Compound	Case	Functional	Remark	Result
adsorbate-free Pd(111)	etch step CHF3(g) → CHF2 (on 1 Pd) + F (on 3 Pd) (CHF3 breaking its C-F bond), 1.05 nm² surface cell	r²SCAN+rVV10	r2SCAN+rVV10's magnetism here may be an artefact	F-C separation at the saddle point (bond broken in the reaction) 1.86 angstrom; lower bound on the imaginary frequency of the first-order saddle point 574 1/cm
bare (-111) surface of monoclinic ZrO₂	etch step CH2F2(g) → CH2F (on 1 O) + F (on 1 Zr) (CH2F2 breaking its C-F bond), 1.33 nm² surface cell	r²SCAN+rVV10	-	scissile F–C bond length in the transition structure 1.95 angstrom; lower limit on the imaginary-mode frequency ν_i at the saddle point 409 1/cm
bare a-HfO₂ slab	etch step CF4(g) → CF3 (on 1 O) + F (on 1 Hf) (CF4 breaking its C-F bond), 1.19 nm² surface cell	r²SCAN+rVV10	one patch of a glass that a learned potential made	F-C separation at the saddle point (bond broken in the reaction) 2.04 angstrom; lower bound on the imaginary frequency of the first-order saddle point 270 1/cm
bare NiSi(010), in the setting Pnma, whose b is the shortest axis	etch step CF4(g) → CF3 (on 1 Ni) + F (on 1 Si) (CF4 breaking its C-F bond), 1.13 nm² cell	r²SCAN+rVV10	the surface is metastable, as it has a lower form	F-C separation at the saddle point (bond broken in the reaction) 1.77 angstrom; lower bound on the imaginary frequency of the first-order saddle point 679 1/cm
bare anatase TiO2(101)	etch step CH3F(g) → CH3 (on 1 O) + F (on 1 Ti) (CH3F breaking its C-F bond), 1.16 nm² cell	r²SCAN+rVV10	-	F-C separation at the saddle point (bond broken in the reaction) 1.94 angstrom; lower bound on the imaginary frequency of the first-order saddle point 613 1/cm
pristine monoclinic WO₃(001)	etch step CH3F(g) → CH3 (on 1 O) + F (on 1 W) (CH3F breaking its C-F bond), 1.08 nm² surface cell	r²SCAN+rVV10	-	F-C separation at the saddle point (bond broken in the reaction) 2.01 angstrom; lower bound on the imaginary frequency of the first-order saddle point 597 1/cm
bare (10-10) surface of GaN	etch step CF4(g) → CF3 (on 1 Ga and 1 N) + F (on 1 Ga) (CF4 breaking its C-F bond), 0.99 nm² surface cell	r²SCAN+rVV10	-	scissile F–C bond length in the transition structure 1.92 angstrom; lower limit on the imaginary-mode frequency ν_i at the saddle point 288 1/cm
p(2×2) buckled-dimer reconstruction of clean Ge(100)	etch step CH2F2(g) → CH2F (on 1 Ge) + F (on 1 Ge) (CH2F2 breaking its C-F bond), 1.28 nm² surface cell	r²SCAN+rVV10	-	scissile F–C bond length in the transition structure 1.86 angstrom; lower limit on the imaginary-mode frequency ν_i at the saddle point 470 1/cm